First-principles data

crystal  space group  system  method  mean lasting moment of the Cr atoms by DMFT [μB]
Li₃CrF₆ (lithium chromium fluoride)  R3  double counting: following, kelvin: 600  PBEsol+DMFT at 600 K  2.9